Calculated properties

GdGaxSc1−xO3 (x = 0.25) in #62, disordered solid solution | r²SCAN | ΔEf: -3.58 eV atom⁻¹
Ge0.75Sn0.25S in Pnma, random alloy | r2SCAN+rVV10 | ΔEf: -0.34 eV atom⁻¹
ZnTe1−xSx (x = 0.511) in #216, disordered solid solution | r2SCAN+rVV10 | ΔEf: -0.71 eV atom⁻¹
Pb2O3 in P21/c | r²SCAN | ΔEf: -1.10 eV atom⁻¹; vs experimental value: formation enthalpy = -491.7 kJ/mol (298 K)
Sr2Cu(PO4)2 in #12 | r²SCAN | ΔEf: -2.69 eV atom⁻¹
GexSn1−xS (x = 0.5) in #62, disordered solid solution | r2SCAN+rVV10 | ΔEf: -0.39 eV atom⁻¹
β-AgGaO2 | r²SCAN | ΔEf: -1.33 eV atom⁻¹
GexPd1−xS (x = 0.875) in #62, disordered solid solution | r2SCAN+rVV10 (remark: The cell didn't keep the structure that is given, since its atoms moved up to 1.1 Å from their sites, so its values are those of a distorted form) | ΔEf: -0.24 eV atom⁻¹
Sc4SeS5 in C2/m | r²SCAN | ΔEf: -2.06 eV atom⁻¹
HgNp2Br8 in #12 | r2SCAN+rVV10 | ΔEf: -1.40 eV atom⁻¹
SrBi2S4 in #166 | r2SCAN+rVV10 | ΔEf: -0.99 eV atom⁻¹
GaxAl1−xAs (x = 0.745) in #216, disordered solid solution | r²SCAN | ΔEf: -0.49 eV atom⁻¹
HgxMg1−xTe (x = 0.486) in #216, disordered solid solution | r2SCAN+rVV10 | ΔEf: -0.60 eV atom⁻¹
(AgxCu1−x)2ZnSnS4 (x = 0.2335) in #121, disordered solid solution | r²SCAN | ΔEf: -0.54 eV atom⁻¹
HfTaMn2 in #123 | r²SCAN | ΔEf: -0.05 eV atom⁻¹
LaY7O12 in #24 | r²SCAN | ΔEf: -3.83 eV atom⁻¹
perovskite-type EuRh3B | r²SCAN | ΔEf: -0.53 eV atom⁻¹
GdxDy1−xVO3 (x = 0.25) in #62, disordered solid solution | r2SCAN+U | ΔEf: -3.30 eV atom⁻¹
V2P5O16 in #13 | r²SCAN | ΔEf: -2.42 eV atom⁻¹
Si3C in #115 | r²SCAN | ΔEf: 0.26 eV atom⁻¹
Mg2Mo3O8 in P63mc | r²SCAN | ΔEf: -2.43 eV atom⁻¹
RbCuNpS3 in #63 | r²SCAN | ΔEf: -1.55 eV atom⁻¹
HfNb2C3 in #164 | r²SCAN | ΔEf: -0.80 eV atom⁻¹
Gd0.667Y2.333GaO6 in Cmc21, random alloy | r²SCAN | ΔEf: -3.43 eV atom⁻¹
MgZnSe2 in #8 | r2SCAN+rVV10 | ΔEf: -1.12 eV atom⁻¹
Nb3VSe6 in #182 | r²SCAN | ΔEf: -1.10 eV atom⁻¹
Fr4ReN3 in C2/c | r2SCAN+rVV10 | ΔEf: -0.32 eV atom⁻¹
TlGa2PaCl8 in P2/m | r2SCAN+rVV10 | ΔEf: -1.52 eV atom⁻¹
ScCoxPt1−xSi (x = 0.25) in #62, disordered solid solution | r²SCAN | ΔEf: -1.13 eV atom⁻¹
YPS4 in #12 | r2SCAN+rVV10 | ΔEf: -1.15 eV atom⁻¹
Ba0.5Sr0.5S3 in P-421m, random alloy | r2SCAN+rVV10 | ΔEf: -1.27 eV atom⁻¹
AgInSe0.75S1.25 in I-42d, random alloy | r2SCAN+rVV10 | ΔEf: -0.53 eV atom⁻¹